Calculated properties

According to PBEsol+DMFT, tetragonal Ti2Pt2InSb (space group I-42d, tetragonal) has a max. long-lived d moment (PM state) of 0.000 Bohr magnetons and a largest instantaneous d-shell moment m_inst of 1.600 Bohr magnetons.
According to PBEsol+DMFT, orthorhombic Sc3Fe2RuSi3 (space group Amm2, orthorhombic) (-1.2% biaxial strain in the (001) plane) has a max. long-lived d moment (PM state) of 0.376 Bohr magnetons, a largest instantaneous d-shell moment m_inst of 1.740 Bohr magnetons and a m*/m_band of 1.502.
According to PBEsol+DMFT, monoclinic CrPt2 (space group Cm, monoclinic) (on the lattice of CrIr2) has a max. long-lived d moment (PM state) of 1.250 Bohr magnetons, a largest instantaneous d-shell moment m_inst of 2.435 Bohr magnetons and a m*/m_band of 1.701.
At the PBEsol+DMFT level, orthorhombic Sc2TiN3 (space group Cmmm, orthorhombic) shows a max. long-lived d moment (PM state) of 0.093 Bohr magnetons, a largest instantaneous d-shell moment m_inst of 1.383 Bohr magnetons and a m*/m_band of 1.139.
At the PBEsol+DMFT level, trigonal WMoAs2Br2 (space group P3m1, trigonal) (-2% biaxial strain in the (0001) plane) shows a max. long-lived d moment (PM state) of 0.000 Bohr magnetons and a largest instantaneous d-shell moment m_inst of 1.711 Bohr magnetons.
At the PBEsol+DMFT level, tetragonal Sc2NiGa (space group P4/mmm, tetragonal) shows a max. long-lived d moment (PM state) of 0.092 Bohr magnetons, a largest instantaneous d-shell moment m_inst of 1.030 Bohr magnetons and a m*/m_band of 1.137.
At the PBEsol+DMFT level, tetragonal Ca2CrO4 (space group I4/mmm, tetragonal) shows a max. long-lived d moment (PM state) of 1.691 Bohr magnetons, a largest instantaneous d-shell moment m_inst of 2.252 Bohr magnetons and a m*/m_band of 3.377.
At the PBEsol+DMFT level, Ti6Co5Cu (space group Immm) shows a max. long-lived d moment (PM state) of 0.455 Bohr magnetons, a largest instantaneous d-shell moment m_inst of 1.637 Bohr magnetons and a m*/m_band of 1.522.
At the PBEsol+DMFT level, ScIrCoSn (space group F-43m) shows a max. long-lived d moment (PM state) of 0.903 Bohr magnetons, a largest instantaneous d-shell moment m_inst of 1.555 Bohr magnetons and a m*/m_band of 2.896.
According to PBEsol+DMFT, hexagonal V3Al (space group P6_3/mmc, hexagonal) has a max. long-lived d moment (PM state) of 0.439 Bohr magnetons, a largest instantaneous d-shell moment m_inst of 1.932 Bohr magnetons and a m*/m_band of 1.442.
According to PBEsol+DMFT, tetragonal Sc5Co4Pd (space group P4/mmm, tetragonal) has a max. long-lived d moment (PM state) of 0.239 Bohr magnetons, a largest instantaneous d-shell moment m_inst of 1.421 Bohr magnetons and a m*/m_band of 1.351.
According to PBEsol+DMFT, tetragonal Ti3MoAl2 (space group P4/mmm, tetragonal) (at 8 GPa) has a max. long-lived d moment (PM state) of 0.220 Bohr magnetons, a largest instantaneous d-shell moment m_inst of 1.716 Bohr magnetons and a m*/m_band of 1.176.
According to PBEsol+DMFT, La2PdNiSn2 (space group P-6m2) has a max. long-lived d moment (PM state) of 0.147 Bohr magnetons, a largest instantaneous d-shell moment m_inst of 1.025 Bohr magnetons and a m*/m_band of 1.201.
At the PBEsol+DMFT level, orthorhombic ZnNi5 (space group Cmmm, orthorhombic) (+3% uniaxial strain along [100]) shows a max. long-lived d moment (PM state) of 0.248 Bohr magnetons, a largest instantaneous d-shell moment m_inst of 1.014 Bohr magnetons and a m*/m_band of 2.085.
According to PBEsol+DMFT, monoclinic NiCo2CuSn4 (space group C2/m, monoclinic) (on the lattice of NiAu2CuSn4) has a max. long-lived d moment (PM state) of 0.359 Bohr magnetons, a largest instantaneous d-shell moment m_inst of 1.454 Bohr magnetons and a m*/m_band of 1.472.
At the PBEsol+DMFT level, cubic TiCoPtAl (space group F-43m, cubic) shows a max. long-lived d moment (PM state) of 1.155 Bohr magnetons and a largest instantaneous d-shell moment m_inst of 1.621 Bohr magnetons.
At the PBEsol+DMFT level, ZrGa2-type TiAl2 shows a max. long-lived d moment (PM state) of 0.121 Bohr magnetons, a largest instantaneous d-shell moment m_inst of 1.651 Bohr magnetons and a m*/m_band of 1.157.
At the PBEsol+DMFT level, trigonal CoAg4Cu5 (space group P3m1, trigonal) shows a max. long-lived d moment (PM state) of 1.725 Bohr magnetons and a largest instantaneous d-shell moment m_inst of 1.932 Bohr magnetons.
According to PBEsol+DMFT, orthorhombic Cr3Mn (space group Cmcm, orthorhombic) has a max. long-lived d moment (PM state) of 0.352 Bohr magnetons, a largest instantaneous d-shell moment m_inst of 1.978 Bohr magnetons and a m*/m_band of 1.344.
At the PBEsol+DMFT level, Ni3Au4 (space group I4/mmm) (+1.2% uniaxial strain along [100]) shows a max. long-lived d moment (PM state) of 0.372 Bohr magnetons, a largest instantaneous d-shell moment m_inst of 1.022 Bohr magnetons and a m*/m_band of 2.421.
According to PBEsol+DMFT, Co6PtGe4 (space group P3m1) has a max. long-lived d moment (PM state) of 0.903 Bohr magnetons, a largest instantaneous d-shell moment m_inst of 1.622 Bohr magnetons and a m*/m_band of 1.803.
According to PBEsol+DMFT, MgAu2CoC (space group P4/mmm) (on the lattice of MgRh2CoC) has a max. long-lived d moment (PM state) of 0.470 Bohr magnetons, a largest instantaneous d-shell moment m_inst of 1.382 Bohr magnetons and a m*/m_band of 1.625.
At the PBEsol+DMFT level, Y3Ru2Au (space group P4/mmm) shows a max. long-lived d moment (PM state) of 0.077 Bohr magnetons, a largest instantaneous d-shell moment m_inst of 1.450 Bohr magnetons and a m*/m_band of 1.080.
At the PBEsol+DMFT level, tetragonal ScV2Ga4 (space group I4/mmm, tetragonal) shows a max. long-lived d moment (PM state) of 0.301 Bohr magnetons, a largest instantaneous d-shell moment m_inst of 1.923 Bohr magnetons and a m*/m_band of 1.285.